DFT results

| Formula | Space group | System | Method | Remark | Calculated smallest direct gap [eV] | measured |
|---|---|---|---|---|---|---|
| h-tungsten(VI) oxide | No. 191 | - | DFT (PBEsol) | - | 1.320 | WO3 (P21/c): smallest direct gap = 3.5 eV (direct optical gap, photoelectrochemical) |
| Ge₂Si₃Sn | No. 156 | -1% uniaxial strain along [0001] | r²SCAN+rVV10 | doubtful: the gap is so narrow that the bands may be crossed or inverted | 0.028 | - |
| SrCd2As2 | P-3m1 | - | HSE06 hybrid DFT | - | 1.006 | - |
| TaSbO5 | C2/m | - | HSE06@PBE | - | 3.735 | - |